Simulation summary

Q: What does DFT (r2SCAN) give for a neutral copper vacancy defect (Vac<sub>Cu</sub>) in Cu<sub>2</sub>InO<sub>4</sub> (I4<sub>1</sub>/a, #88) (28-atom cell)?
A: The mean outward shift of the defect site's first shell of neighbours is 0.209 Å and the largest shift of a host atom is 0.231 Å.

Q: What does DFT (PBEsol) give for TaNb<sub>2</sub>Mo<sub>5</sub> (I4/mmm, #139)?
A: The formation energy is -0.13 eV/atom.